Calculated properties

Formula  Case  Theory  Remark  net charge of the adsorbed species by Bader analysis [e]  Work-function difference between the surface with and without the adsorbate [eV]  Highest harmonic wavenumber of the adsorbate [1/cm]
BH3 adsorbed on Ir(211) precovered with 1.6 acac per nm²  1.82 nm² cell, acac: acetylacetonate  rev-vdW-DF2  a bond is so stretched that an adsorbate may be little more than its pieces; an adsorbed state may be short-lived; the layer has a lower arrangement that the search missed; the search may have missed a lower arrangement of the layer  -0.09  0.03  2413
O(ads) on Mo(321) predosed with Cl to 7.2 atoms per nm²  supercell area of 1.11 nm²  rev-vdW-DF2  -  -1.06  0.03  508